| compound | symmetry | case | functional | remark | result | measured |
|---|---|---|---|---|---|---|
| CaNb2O4 | Pc | - | DFT-HSE06 | - | calculated minimum direct band gap 2.48 eV | - |
| Rh<sub>2</sub>Pt<sub>6</sub>B | P6<sub>3</sub>/mmc | - | DFT-r2SCAN | - | calculated band gap E<sub>g</sub> 0.0 eV | - |
| Gd4SbSe3 | I4/mmm | - | r²SCAN+rVV10 | - | calculated band gap after filling with fluorine 0.00 eV | - |
| KRuO<sub>3</sub> | Cmcm | - | DFT-r2SCAN | - | formation energy -1.3 eV/atom | - |
| NaNbSe2 | P63/mmc | - | r²SCAN+rVV10 | - | mass per unit volume 5.64 g/cm³; E<sub>hull</sub> (compound itself excluded from the hull) -41 meV atom⁻¹; cohesive energy E<sub>c</sub> 4.53 eV/atom | - |
| L10 AgAu | P4/mmm | - | DFT-r2SCAN | - | formation energy -0.1 eV/atom | Ag0.5Au0.5 (alloy, Fm-3m): formation enthalpy = -0.95 kcal/mol (solid solution) |
| MgRh<sub>4</sub>Zn<sub>3</sub> | P4/mmm | - | DFT-r2SCAN | - | bulk modulus B 175 GPa | - |
| PrSiB3 | Pmmm | no spin | DFT-PBE | - | shear elastic modulus 73 GPa; elastic modulus 185 GPa | - |
| Eu<sub>2</sub>AlTaO<sub>6</sub> | Fm-3m | - | DFT-r2SCAN | - | shear elastic modulus 113 GPa; elastic modulus 285 GPa | - |
| K<sub>3</sub>Ag<sub>3</sub>P<sub>2</sub> | R-3m | - | HSEsol | - | calculated band gap E<sub>g</sub> 1.8 eV | - |
| LiTaO2 | P63/mmc | - | HSEsol | - | formation energy -2.6 eV/atom | - |
| SrCaFe<sub>2</sub>O<sub>6</sub> | Cm | - | DFT-r2SCAN | the magnetic order is undecided | max. atomic moment 3.34 μ_B; net magnetization 0.00 T; magnitude of the spin polarization at the Fermi level 0.0 %; energy change from FM to the most stable non-FM ordering -1 meV per magnetic atom | - |
| CuFeI<sub>3</sub> | C222<sub>1</sub> | - | r²SCAN+rVV10 | - | average volume per atom 32 Å^3/atom | - |
| NaCu<sub>3</sub>O<sub>4</sub> | Pm-3n | - | DFT-r2SCAN | - | average volume per atom 10 Å^3/atom | - |
| Hg<sub>3</sub>MnSe<sub>4</sub> | P-43m | - | DFT-r2SCAN | - | mass per unit volume 7.11 g/cm³; E<sub>hull</sub> (compound itself excluded from the hull) 13 meV atom⁻¹; cohesive energy E<sub>c</sub> 2.26 eV/atom | - |
| LiLaCdAs2 | P3m1 | - | DFT-r2SCAN | - | mass per unit volume 5.61 g/cm³; E<sub>hull</sub> (compound itself excluded from the hull) 1 meV atom⁻¹; cohesive energy E<sub>c</sub> 3.55 eV/atom | - |